Computed values

When the reaction Ru(Me-amd)2(CO)2* → Ru(Me-amd)(CO)2* + Me-amd* on Ru(10-15) precovered with 5.9 CO per nm² (1.69 nm² cell, Me-amd: N,N'-dimethylacetamidinate) is calculated with rev-vdW-DF2 (remark: this method missed its lab check on clean surfaces' barriers), the E_a from the adsorbed reactant is 0.26 eV and the change in apparent activation energy relative to the clean surface, both measured from the gas phase is 0.60 eV.
We ran optB88-vdW//rev-vdW-DF2 on the loss of one F atom from adsorbed RhF6 to the Rh(111) surface, leaving RhF5* and F*, at a fluorine precoverage of 9.9 atoms per nm² (surface cell area 1.01 nm²) (remark: the same calculation in rev-vdW-DF2 missed its lab check on clean surfaces' barriers) and found that its E_a from the adsorbed reactant is 1.30 eV.